Relaxed structures from a DFT study of the step O-H* + MoCl5 → O-MoCl4* + HCl on α-cristobalite SiO2(101) with 4.9 single silanols per nm²

They can include metastable forms, forms that only their symmetry keeps from distorting, and reference structures, such as a clean host or a free molecule. Many lattices were held, and may come from another functional. Learned potentials proposed many of the starting structures, and made any amorphous part.

A slab (4 Cl, 15 H, 1 Mo, 64 O and 32 Si atoms, net moment 1 μB), relaxed in r2SCAN+rVV10 with the first 40 atoms held:
116
Lattice="12.8567 0 0 -2.0524 12.6918 0 0 0 21" pbc="T T F"
H 7.08 2.814 4.75
H 3.353 5.987 4.75
H -0.375 9.16 4.75
H 8.755 12.333 4.75
H 1.73 0.184 5.224
H 10.859 3.357 5.224
H 7.132 6.53 5.224
H 3.405 9.703 5.224
O 5.86 1.102 6.082
Si 6.589 2.542 6.105
O 2.133 4.275 6.082
Si 2.862 5.715 6.105
O 11.262 7.448 6.082
Si -0.866 8.888 6.105
O 7.535 10.621 6.082
Si 8.264 12.061 6.105
O 9.267 0.518 6.524
O 5.539 3.691 6.524
O 1.812 6.864 6.524
O 10.941 10.037 6.524
Si 2.254 0.295 6.593
O 0 2.816 6.648
Si 11.383 3.467 6.593
O 9.129 5.989 6.648
Si 7.656 6.64 6.593
O 5.402 9.162 6.648
Si 3.929 9.813 6.593
O 1.675 12.335 6.648
O 2.383 1.84 7.04
O 11.512 5.013 7.04
O 7.785 8.186 7.04
O 4.058 11.358 7.04
Si 5.232 0.017 7.095
Si 1.505 3.19 7.095
Si 10.634 6.363 7.095
Si 6.907 9.536 7.095
O 7.806 2.577 7.164
O 4.078 5.75 7.164
O 0.351 8.923 7.164
O 9.481 12.096 7.164
Si 9.108 1.718 7.606
O 10.409 2.676 7.616
Si 5.378 4.893 7.608
O 6.682 5.847 7.617
Si 1.648 8.063 7.599
O 2.95 9.023 7.62
Si 10.776 11.24 7.593
O -0.768 12.186 7.619
O 5.255 0.64 8.59
O 1.535 3.838 8.568
O 10.65 7.007 8.574
O 6.954 10.157 8.58
O 8.938 1.132 9.102
O 5.181 4.332 9.111
O 1.427 7.486 9.093
O 10.538 10.666 9.081
O 0.15 2.113 9.976
Si 0.891 3.554 10.015
O 9.264 5.317 10.018
Si 10.02 6.748 10.038
O 5.499 8.495 10.012
Si 6.315 9.896 10.034
O 1.817 11.654 10.033
Si 4.649 0.396 10.062
O 3.615 1.571 10.443
O -0.154 4.728 10.377
O 8.994 7.938 10.405
O 5.302 11.112 10.358
Si 9.449 1.335 10.63
Si 5.701 4.516 10.639
Si 1.958 7.614 10.615
Si 11.069 10.842 10.593
O -0.313 10.168 10.697
O 10.927 0.717 10.849
O 7.172 3.884 10.813
O 3.438 7.011 10.761
O 9.56 2.897 11.009
O 2.073 9.188 11.039
Si 1.21 10.533 11
O -1.594 12.392 11.007
Si 12.474 1.082 11.116
O 2.069 3.591 11.119
Si 8.708 4.267 11.13
O 5.811 6.071 11.065
O 11.216 6.775 11.127
Si 4.958 7.44 11.124
O 5.816 0.378 11.176
O 7.466 9.896 11.163
Si 3.381 2.749 11.543
Si -0.364 5.868 11.514
Si 5.106 12.219 11.52
O 8.41 0.548 11.589
O 4.675 3.713 11.602
O 0.943 6.827 11.588
Si 8.804 9.068 11.56
O 10.066 10.082 11.587
O 1.303 11.209 12.533
O -0.167 1.761 12.581
O 8.822 4.909 12.613
O 5.133 8.057 12.613
H 4.992 8.999 12.77
H 0.732 1.729 12.94
O -0.725 5.18 12.94
O 4.913 11.375 12.894
O 2.975 2.133 12.987
H 9.707 5.069 12.965
O 8.705 8.438 13.039
H -0.384 4.295 13.111
H 7.991 7.819 13.221
H 3.62 1.656 13.53
H 4.483 11.808 13.645
Cl -0.416 9.328 14.102
Mo 1.098 11.028 14.303
Cl 4.716 0.09 14.754
Cl -0.451 12.291 15.331
Cl 2.47 9.668 15.447

A slab (4 Cl, 15 H, 1 Mo, 64 O and 32 Si atoms, net moment 1 μB), relaxed in PBEsol with the first 40 atoms held:
116
Lattice="12.8567 0 0 -2.0524 12.6918 0 0 0 21" pbc="T T F"
H 7.08 2.814 4.75
H 3.353 5.987 4.75
H -0.375 9.16 4.75
H 8.755 12.333 4.75
H 1.73 0.184 5.224
H 10.859 3.357 5.224
H 7.132 6.53 5.224
H 3.405 9.703 5.224
O 5.86 1.102 6.082
Si 6.589 2.542 6.105
O 2.133 4.275 6.082
Si 2.862 5.715 6.105
O 11.262 7.448 6.082
Si -0.866 8.888 6.105
O 7.535 10.621 6.082
Si 8.264 12.061 6.105
O 9.267 0.518 6.524
O 5.539 3.691 6.524
O 1.812 6.864 6.524
O 10.941 10.037 6.524
Si 2.254 0.295 6.593
O 0 2.816 6.648
Si 11.383 3.467 6.593
O 9.129 5.989 6.648
Si 7.656 6.64 6.593
O 5.402 9.162 6.648
Si 3.929 9.813 6.593
O 1.675 12.335 6.648
O 2.383 1.84 7.04
O 11.512 5.013 7.04
O 7.785 8.186 7.04
O 4.058 11.358 7.04
Si 5.232 0.017 7.095
Si 1.505 3.19 7.095
Si 10.634 6.363 7.095
Si 6.907 9.536 7.095
O 7.806 2.577 7.164
O 4.078 5.75 7.164
O 0.351 8.923 7.164
O 9.481 12.096 7.164
Si 9.112 1.716 7.621
O 10.416 2.679 7.634
Si 5.381 4.892 7.625
O 6.689 5.849 7.635
Si 1.65 8.061 7.616
O 2.956 9.024 7.64
Si 10.78 11.239 7.609
O -0.76 12.187 7.639
O 5.234 0.613 8.613
O 1.551 3.848 8.573
O 10.643 7.006 8.587
O 6.954 10.158 8.591
O 8.95 1.129 9.128
O 5.192 4.344 9.146
O 1.423 7.49 9.121
O 10.539 10.679 9.113
O 0.16 2.108 9.972
Si 0.889 3.561 10.019
O 5.464 8.513 10.03
Si 6.3 9.91 10.049
Si 4.649 0.41 10.109
O 9.227 5.336 10.052
Si 10.007 6.761 10.06
O 1.805 11.668 10.169
O -0.182 4.73 10.356
O 8.991 7.971 10.423
O 5.291 11.142 10.365
O 3.617 1.604 10.468
Si 11.059 10.861 10.639
Si 9.46 1.348 10.665
Si 5.697 4.542 10.689
Si 1.942 7.605 10.659
O 3.428 6.997 10.817
O -0.331 10.154 10.77
O 10.943 0.733 10.915
O 7.163 3.892 10.907
O 9.571 2.917 11.039
O 2.053 3.628 11.146
O 5.823 6.103 11.117
O 2.064 9.176 11.114
Si 1.189 10.524 11.114
O -1.574 12.41 11.067
O 5.835 0.432 11.213
Si 12.496 1.112 11.161
Si 8.71 4.286 11.194
O 11.203 6.786 11.161
Si 4.947 7.467 11.174
O 7.44 9.916 11.201
Si -0.388 5.843 11.532
O 8.431 0.555 11.641
Si 3.365 2.776 11.581
O 0.927 6.802 11.635
Si 8.785 9.086 11.601
O 10.043 10.116 11.645
Si 5.111 12.235 11.553
O 4.656 3.754 11.662
O -0.109 1.838 12.609
O 8.876 4.913 12.685
O 5.13 8.103 12.662
O 1.247 11.125 12.687
H 5.004 9.064 12.795
H 0.824 1.837 12.922
O -0.77 5.105 12.94
O 4.899 11.382 12.93
O 2.925 2.154 13.024
H -0.476 4.178 13.037
H 9.794 5.055 12.995
O 8.68 8.454 13.088
H 7.923 7.872 13.274
H 3.564 1.634 13.564
H 4.406 11.827 13.655
Cl -0.341 9.352 14.534
Mo 1.145 11.064 14.475
Cl 4.752 0.169 14.71
Cl -0.331 12.373 15.529
Cl 2.594 9.834 15.652
